dangling bond of Ge3≡Ge• type near the Ge(111)/GeO2 interface, 0.9 Å into the Ge from interface 2, total charge 0, reaction: Ge• + H2 → Ge-H + H; r2SCAN+rVV10 (remark: one path at one site in one model; the released atom ends up bonded, not free; not checked against measurements); energy of the initial state relative to the neutral dangling bond alone and H2 in the gas -0.02 eV; energy of the transition state relative to the neutral dangling bond alone and H2 in the gas 1.35 eV; energy of the final state relative to the neutral dangling bond alone and H2 in the gas 0.59 eV